{"compound": "I4/mmm K2MgH4(001) on Fm-3m CaTe(100)", "method": "r²SCAN+rVV10 with HSE06 band edges", "valence band step from CaTe to K2MgH4 [eV]": -0.801, "conduction band step from CaTe to K2MgH4 [eV]": 1.78}